Simulation summary

the reaction Ru(CH2CHCHCH2)(PhEt)* → Ru(PhEt)* + CH2CHCHCH2* on Ru(10-11), PhEt: ethylbenzene by optB88-vdW//rev-vdW-DF2 (remark: the same calculation in rev-vdW-DF2 missed its lab check; the barrier may be far too high, as the path may not begin at the reactant's lowest pose; the saddle is mainly another motion than the bond's breaking) -> intrinsic activation energy of the surface step, from the adsorbed reactant 0.53 eV, saddle-point energy with respect to the gaseous reactant -4.31 eV
decomposition of surface-bound Si2 to 2 surface-bound silicon atoms on the Mo(110) facet by rev-vdW-DF2 (remark: this method missed its lab check; the saddle is mainly another motion than the bond's breaking) -> intrinsic activation energy of the surface step, from the adsorbed reactant 0.70 eV
reaction Rh(C2H4)2(Cp)* → Rh(C2H4)(Cp)* + C2H4* on Si-terminated MnP-type RhSi(011) (axes b < a < c) by r2SCAN+rVV10//rev-vdW-DF2 (remark: the same calculation in rev-vdW-DF2 missed its lab check) -> intrinsic activation energy of the surface step, from the adsorbed reactant 0.61 eV, saddle-point energy with respect to the gaseous reactant -0.52 eV
N(CH3)2 group transfer from adsorbed Al(N(CH3)2)Br2 to the Al-terminated Al3Ti(110) surface leaving adsorbed AlBr2 by optB88-vdW//rev-vdW-DF2 (remark: the same calculation in rev-vdW-DF2 missed its lab check) -> intrinsic activation energy of the surface step, from the adsorbed reactant 0.90 eV, saddle-point energy with respect to the gaseous reactant -1.67 eV
reaction W((CH3)3CN)(N(CH3)2)2* → W(N(CH3)2)2* + (CH3)3CN* on Si-terminated tetragonal WSi2(112) by rev-vdW-DF2 (remark: this method missed its lab check) -> intrinsic activation energy of the surface step, from the adsorbed reactant 1.17 eV
decomposition of adsorbed CH2CCHCCH2 to adsorbed CH2CCH and adsorbed CH2C on Al/Sc-terminated Al3Sc(111) by RPBE//rev-vdW-DF2 -> intrinsic activation energy of the surface step, from the adsorbed reactant 1.18 eV
the reaction COOH* → COH* + O* on Rh(111) by RPBE//rev-vdW-DF2 -> intrinsic activation energy of the surface step, from the adsorbed reactant 1.72 eV
SiCl2SiCl3(ads) → SiCl3(ads) + SiCl2(ads) on NiSi2(111) with Si termination by optB88-vdW//rev-vdW-DF2 (remark: the same calculation in rev-vdW-DF2 missed its lab check; further bonds break past the saddle) -> intrinsic activation energy of the surface step, from the adsorbed reactant 0.57 eV
bond-breaking step that turns adsorbed AlHF into adsorbed AlH plus fluorine adatom on Al/Ir-terminated IrAl(110) by rev-vdW-DF2 (remark: this method missed its lab check; a bond is so stretched that an adsorbate may be little more than its pieces) -> intrinsic activation energy of the surface step, from the adsorbed reactant 1.66 eV
decomposition of surface-bound IrCl(CO)2 to surface-bound Ir(CO)2 and chlorine adatom on Ir(111) by optB88-vdW//rev-vdW-DF2 (remark: the same calculation in rev-vdW-DF2 missed its lab check) -> intrinsic activation energy of the surface step, from the adsorbed reactant 0.31 eV
the reaction Ru(chd)(CO)* → Ru(CO)* + chd* on Ru/Si-terminated CsCl-type RuSi(110), chd: 1,3-cyclohexadiene by rev-vdW-DF2 (remark: this method missed its lab check; the path may rise further; only an estimate, as no saddle converged) -> intrinsic activation energy of the surface step, from the adsorbed reactant 1.61 eV
CH2C(C)C(CH2)CH2(ads) → CH2CCH2(ads) + CH2CC(ads) on RuAl(100) with Al termination by rev-vdW-DF2 (remark: this method missed its lab check) -> intrinsic activation energy of the surface step, from the adsorbed reactant 1.39 eV
reaction cyclo[CH2CHCHCHCHCH]* → C6H6* + H* on Si-terminated tetragonal MoSi2(112) by rev-vdW-DF2 (remark: this method missed its lab check) -> intrinsic activation energy of the surface step, from the adsorbed reactant 0.77 eV
bond-breaking step that turns adsorbed C2H4 into adsorbed CH2CH plus hydrogen adatom on N/Ti-terminated TiN(100) by rev-vdW-DF2 (remark: this method missed its lab check) -> intrinsic activation energy of the surface step, from the adsorbed reactant 1.40 eV, saddle-point energy with respect to the gaseous reactant 0.96 eV
the reaction cyclo[CH2CH2CHCHCH]* → CpH* + H* on Cu(111) by optB88-vdW//rev-vdW-DF2 (remark: the same calculation in rev-vdW-DF2 missed its lab check) -> intrinsic activation energy of the surface step, from the adsorbed reactant 0.66 eV
cyclo[CH(SiI)CHCHCHCH](ads) → cyclo[CH(Si)CHCHCHCH](ads) + I(ads) over Si-terminated CoSi2 (111) by optB88-vdW//rev-vdW-DF2 (remark: the same calculation in rev-vdW-DF2 missed its lab check) -> intrinsic activation energy of the surface step, from the adsorbed reactant 0.35 eV